Calculated properties

zinc-blende GeSi, Er on Ge's site, ordered model, charge +1, Er relaxed off the site; r2SCAN meta-GGA; Er off-centering distance d_off: 0.83 Å